First-principles data

| crystal | symmetry | case | method | remark | result |
|---|---|---|---|---|---|
| Ga2GeTe | I-42d | carriers: holes | HSE06 with spin-orbit coupling where it matters, at 300 K | - | density-of-states mass of the holes in HSE06 0.28 mₑ |
| Be3P2 | Cmmm | carriers: holes | HSE06 with spin-orbit coupling where it matters, at 300 K | - | density-of-states mass of the holes in HSE06 0.67 mₑ |
| Hg3TeI4 | Cc | - | HSE06 with spin-orbit coupling where it matters, at 300 K | - | density-of-states mass of the holes in HSE06 1.02 mₑ; density-of-states mass of the electrons in HSE06 0.29 mₑ |
| MgSi4C4 | R-3m | - | HSE06 with spin-orbit coupling where it matters, at 300 K | - | density-of-states mass of the holes in HSE06 1.95 mₑ |
| rhombohedral perovskite CsGeCl3 | - | carriers: holes | HSE06 with spin-orbit coupling where it matters, at 300 K | - | density-of-states mass of the holes in HSE06 0.24 mₑ |
| Rh2O3(II) | - | carriers: holes | HSE06 with spin-orbit coupling where it matters, at 300 K | - | density-of-states mass of the holes in HSE06 7.44 mₑ |
| ZrNF | Pmmn | - | HSE06 with spin-orbit coupling where it matters, at 300 K | - | density-of-states mass of the holes in HSE06 1.72 mₑ |
| MgSi8C8 | R-3m | - | HSE06 with spin-orbit coupling where it matters, at 300 K | - | density-of-states mass of the holes in HSE06 1.43 mₑ |
| Sm2O2Te | I4/mmm | - | HSE06 with spin-orbit coupling where it matters, at 300 K | without spin-orbit coupling | density-of-states mass of the holes in HSE06 2.60 mₑ; density-of-states mass of the electrons in HSE06 5.15 mₑ |
| alpha-GeTe | R3m | - | HSE06 with spin-orbit coupling where it matters, at 300 K | - | density-of-states mass of the holes in HSE06 0.83 mₑ |
| HfNbWO6(AsO4) | P2 | carriers: holes | HSE06 with spin-orbit coupling where it matters, at 300 K | - | density-of-states mass of the holes in HSE06 4.47 mₑ |
| Zn4In2As3I5 | Cmm2 | - | HSE06 | - | density-of-states mass of the holes in HSE06 1.04 mₑ; density-of-states mass of the electrons in HSE06 0.19 mₑ; complexity factor of the holes in HSE06 1.8; hole mass in HSE06, in the lightest direction 0.27 mₑ; hole mass in HSE06, in the heaviest direction 4.98 mₑ; least vertical distance from the holes' band to the next, near its edge, in HSE06 0.27 eV |